With RPBE, we obtain for Pt(111) with adsorbed B2H6 and no other surface species or termination layer (coverage 0.94 per nm², reacted: split into B2H3 (on Pt) and 3 × H (on Pt), 4 B-H bonds opened) a shortest interfacial B-Pt bond, adsorbate B to substrate Pt of 2.11 angstrom.
Calculations on BO/PtSi(011), Si-terminated, axes b < a < c with rev-vdW-DF2 yield a nearest-neighbour B_ads–Pt_surf distance of 2.08 angstrom, a nearest-neighbour B_ads–Si_surf distance of 2.35 angstrom, a nearest-neighbour O_ads–Si_surf distance of 1.77 angstrom and a d_B–O of the adsorbed species of 1.34 angstrom.